TiGeO4 [I-4] was studied in HSE06, where its elastic modulus C33 equals 47.00 GPa, its elastic modulus C44 equals 8.63 GPa, its VRH Poisson's ratio equals 0.117, its longitudinal sound velocity vl (polycrystalline) equals 3.655 km s⁻¹ and its Debye temperature (elastic) equals 282.6 K.

trigonal SrTlO₆Br [P312] (in the unit cell of SrTlO₆I) was studied in PBEsol, where its elastic modulus C33 equals 72.72 GPa, its elastic modulus C44 equals 24.08 GPa, its VRH Poisson's ratio equals 0.301, its longitudinal sound velocity vl (polycrystalline) equals 4.254 km s⁻¹, its transverse acoustic velocity vT in polycrystalline form equals 2.270 km s⁻¹ and its Debye temperature (elastic) equals 304.2 K.

rhombohedral Sr₂PtNi₃ [R3̄m] was studied in r2SCAN, where its elastic modulus C33 equals 154.0 GPa, its elastic modulus C44 equals 37.76 GPa, its VRH Poisson's ratio equals 0.327, its longitudinal sound velocity vl (polycrystalline) equals 4.118 km s⁻¹, its transverse acoustic velocity vT in polycrystalline form equals 2.089 km s⁻¹ and its Debye temperature (elastic) equals 268.8 K.

tetragonal Pt₅Li [P4/mmm] was studied in PBEsol, where its elastic modulus C33 equals 119.7 GPa, its elastic modulus C44 equals 79.36 GPa, its VRH Poisson's ratio equals 0.302, its longitudinal sound velocity vl (polycrystalline) equals 3.467 km s⁻¹, its transverse acoustic velocity vT in polycrystalline form equals 1.846 km s⁻¹ and its Debye temperature (elastic) equals 252.0 K.